Calculated properties

r²SCAN gives the tetragonal RuCeAsO(101) surface in P4/nmm, tetragonal (film 10.8 angstroms in thickness) a mean density of states in a window of roughly ±0.2 eV centred on E_F of 1.716 states/eV per atom, a spin polarization around the Fermi energy of 83.74 % and a maximum spin magnetic moment on a single atom of 0.665 μ_B.
LDA predicts that the tetragonal CuMo(110) surface in P4/mmm, tetragonal (film 3.6 angstroms in thickness) has a mean density of states in a window of roughly ±0.2 eV centred on E_F of 0.624 states/eV per atom.
PBEsol gives monoclinic AuNb4 in C2/m, monoclinic a mean density of states in a window of roughly ±0.2 eV centred on E_F of 0.903 states/eV per atom.
HSE06 gives the tetragonal W5V3(110) surface in P4/mmm, tetragonal (film 4.4 angstroms in thickness) a mean density of states in a window of roughly ±0.2 eV centred on E_F of 0.990 states/eV per atom.